First-principles data

| formula | system | theory | remark | result |
|---|---|---|---|---|
| Rh(hfac)(CO) adsorbed on Rh(111) | hfac: hexafluoroacetylacetonate | rev-vdW-DF2 | this method missed its lab check | formation energy (against Rh(s), CH4(g), H2O(g), HF(g) and H2(g)) 10.15 eV |
| interstitial chlorine in amorphous In$_2$O$_3$ | at a site where it rests at charge -1 as a chloride ion, with Cl bonded to In at 2.67 Å, In at 2.72 Å, In at 2.89 Å, In at 2.96 Å, Fermi level at the conduction band minimum, against ½Cl2 | HSE06 (relaxed in HSE06) | a learned potential made the glass; not checked against measurements; one site in one model | formation energy (charge -1) 0.26 eV |
| chlorine-on-oxygen substitutional defect in InGaZnO$_4$ (amorphous, low density, 5.24 g/cm³) | O site with Ga–O = 1.82 Å and In–O = 2.15, 2.19 Å before defect formation, E$_F$ = E$_{CBM}$, chemical potentials from ½Cl$_2$ and ½O$_2$ | HSE06 (relaxed in HSE06) | a learned potential made the glass; not checked against measurements; one site in one model; includes a lasting rearrangement of the glass | formation energy (charge -1) 2.30 eV |
| O interstitial in 2:1:2 (In:Ga:Zn) amorphous In-Ga-Zn oxide | at a site where it rests at charge 0 as a peroxide ion, with O bonded to Zn at 1.99 Å, Zn at 1.99 Å, and O bonded to Zn at 1.96 Å, In at 2.24 Å, Fermi level at the conduction band minimum, against ½O2 | DFT-HSE06 | a learned potential made the glass; not checked against measurements, and a related check on crystals missed; one site in one model | formation energy (charge 0) 0.43 eV; formation energy (charge -2) -0.68 eV |
| fluorine substituting for oxygen in amorphous indium gallium zinc oxide (In:Ga:Zn = 5:1:3) | in place of an O atom that was bonded to Zn at 1.91 and 1.98 Å and In at 2.29 and 2.50 Å, Fermi level at the bottom of the conduction band, with 1/2 F$_2$ and 1/2 O$_2$ as references | HISS | a learned potential made the glass; not checked against measurements; one site in one model; includes a lasting rearrangement of the glass | formation energy (charge +1) -1.72 eV |
| F on O's site in amorphous In-Ga-Zn oxide (In:Ga:Zn = 1:3:2) | at an O site originally bonded to Ga at 1.87 Å, In at 2.07 Å, In at 2.07 Å, Fermi level at the conduction band minimum, against ½F2 and ½O2 | HSE06 (relaxed in HSE06) | a learned potential made the glass; not checked against measurements; one site in one model; the ion has left its site, so it's more like an interstitial near a neutral vacancy | formation energy (charge -1) -0.01 eV |
| Mo(HI)NI$_3$ on Mo/N-terminated β-Mo$_2$N(001) | - | r2SCAN+rVV10//rev-vdW-DF2 | the same calculation in rev-vdW-DF2 missed its lab check; a bond is so stretched that an adsorbate may be little more than its pieces; close to its periodic image, so may depend on the cell's size; some starts fell apart, so it may be short-lived | formation energy (against Mo(s), HI(g), NH3(g) and H2(g)) -6.15 eV |
| fluorine substituting for oxygen in amorphous indium gallium zinc oxide (In:Ga:Zn = 5:1:6) | replacing O that had bonds to In (2.03 and 2.09 Å) and Zn (2.05 and 2.44 Å), n-type limit (E$_F$ at CBM), ½F$_2$ and ½O$_2$ reservoirs | DFT-HSE06 | a learned potential made the glass; not checked against measurements; one site in one model; in a larger cell the conduction band may take its electrons | formation energy (charge -1) 0.45 eV |
| atomic P adsorbed on Al-terminated γ-TiAl(110) | - | RPBE//rev-vdW-DF2 | the same calculation in rev-vdW-DF2 missed its lab check | formation energy (against PH3(g) and H2(g)) -1.12 eV |
| SiClI$_2$/NiSi(111) with mixed Ni/Si termination | - | RPBE//rev-vdW-DF2 | the same calculation in rev-vdW-DF2 missed its lab check | formation energy (against HCl(g), SiH4(g), HI(g) and H2(g)) -2.37 eV |
| Mo(OH)Cl$_4$/Mo(321) adsorption system | - | optB88-vdW//rev-vdW-DF2 | the same calculation in rev-vdW-DF2 missed its lab check; some starts fell apart, so it may be short-lived | formation energy (against Mo(s), HCl(g), H2O(g) and H2(g)) -7.65 eV |
| atomic C adsorbed on Al/Sc-terminated Al3Sc(111) | - | optB88-vdW//rev-vdW-DF2 | the same calculation in rev-vdW-DF2 missed its lab check; an adsorbed atom has sunk below the surface | formation energy (against CH4(g) and H2(g)) 1.24 eV |
| tailed-C7 adsorbed on Ru(0001) | tailed-C7: a ring of six bare carbon atoms with a seventh on it | rev-vdW-DF2 | this method missed its lab check | formation energy (against CH4(g) and H2(g)) 11.87 eV |
| NHCH2CH2N adsorbed on Al/Ni-terminated NiAl(110) | - | RPBE//rev-vdW-DF2 | the same calculation in rev-vdW-DF2 missed its lab check | formation energy (against NH3(g), CH4(g) and H2(g)) 3.21 eV |
| Ni(tmeda)(C2H4)Cl adsorbed on Ni(111) | tmeda: tetramethylethylenediamine | rev-vdW-DF2 | this method missed its lab check; some starts fell apart, so it may be short-lived | formation energy (against Ni(s), CH4(g), NH3(g), HCl(g) and H2(g)) 5.28 eV |
| AlH(acac) adsorbed on Al-terminated θ-CuAl2(001) | acac: acetylacetonate | optB88-vdW//rev-vdW-DF2 | the same calculation in rev-vdW-DF2 missed its lab check; the surface itself rearranges | formation energy (against Al(s), CH4(g), H2O(g) and H2(g)) 1.70 eV |